When CaRhNi (#74) is calculated with r2SCAN meta-GGA, the ΔE_f is -0.33 eV per atom.
We ran r²SCAN+SOC on K6Au4BrCl (#139) and found that its ΔE_f is -0.85 eV per atom.
We ran optB88-vdW on Na5LiTePo2 (#44) and found that its ΔE_f is -0.89 eV per atom.
When Be2SnGeBi2As2 (C2) is calculated with r2SCAN meta-GGA, the ΔE_f is 0.03 eV per atom.
We ran DFT (PBEsol) on magnesium indium sulfide (#121) and found that its ΔE_f is -0.81 eV per atom.
When Ca2Zn2SiGe (#12) is calculated with HSE06 hybrid DFT, the ΔE_f is -0.51 eV per atom.
We ran DFT-LDA on NiCuSn (#139) and found that its ΔE_f is -0.16 eV per atom.
We ran RPA@PBEsol on Mn2AlSi (#123) (remark: doubtful: it includes the strain energy of another functional's geometry) and found that its ΔE_f is -0.24 eV per atom.
When SrAgBi (P63/mmc) is calculated with optB88-vdW, the ΔE_f is -0.68 eV per atom.
We ran OFR2 on SrAu2As2 (#139) and found that its ΔE_f is -0.48 eV per atom.
When B4N2PAs (#156) is calculated with r²SCAN+SOC, the ΔE_f is -0.14 eV per atom.
We ran rev-vdW-DF2 on Ti6AuPd (#200) and found that its ΔE_f is -0.37 eV per atom.
We ran DFT (PBEsol) on BaIr2Pd (#160) and found that its ΔE_f is -0.10 eV per atom.
We ran PET-MAD-S 1.6 (machine-learned potential) on MgHN (Ama2) and found that its ΔE_f is -0.72 eV per atom.
We ran PET-OMat-S (machine-learned potential) on SrNiCu2 (R3m) and found that its ΔE_f is -0.07 eV per atom.
We ran HSE06 hybrid DFT on LiCuS (#216) and found that its ΔE_f is -0.88 eV per atom.